compound; symmetry; system; theory; remark; result
Ti2Pt2Ni2InAl; P-4m2; -0.5% uniaxial strain along [001]; rev-vdW-DF2; -; density of states within about 0.2 eV of the Fermi level 0.799 states/eV per atom
Ti2NbGe6; C222; -; hybrid DFT (HSE06); -; density of states within about 0.2 eV of the Fermi level 0.271 states/eV per atom
Mn2PtGe; P4/mmm; -3.6% uniaxial strain along [100], other dimensions held; WC; -; "density of states within about 0.2 eV of the Fermi level 0.784 states/eV per atom; mean Fermi velocity 2.502 10⁵ m/s; spin polarisation near the Fermi level -29.83 %; largest spin moment on one atom 3.024 μB"
NiAs-type AlP; P6_3/mmc; -; DFT (PBEsol); -; "density of states within about 0.2 eV of the Fermi level 0.180 states/eV per atom; mean Fermi velocity 5.729 10⁵ m/s"
Pb2CGe; P-4m2; -; DFT (LDA); -; density of states within about 0.2 eV of the Fermi level 0.242 states/eV per atom
TaN; P-62m; at 4 GPa; DFT (PBEsol); -; density of states within about 0.2 eV of the Fermi level 0.095 states/eV per atom
HfZrC; P3m1; -; GAM; -; "density of states within about 0.2 eV of the Fermi level 0.643 states/eV per atom; mean Fermi velocity 3.203 10⁵ m/s; shear modulus (Hill average) 61.51 GPa; Young's modulus (Hill average) 160.6 GPa; elastic constant C11 303.7 GPa; elastic constant C12 62.66 GPa"
Sr2ScRuO6; Fm-3m; -; DFT (PBEsol); not the ground state; "density of states within about 0.2 eV of the Fermi level 0.326 states/eV per atom; spin polarisation near the Fermi level 24.81 %; shear modulus (Hill average) 89.37 GPa; Young's modulus (Hill average) 226.7 GPa; elastic constant C11 320.1 GPa; elastic constant C12 84.36 GPa"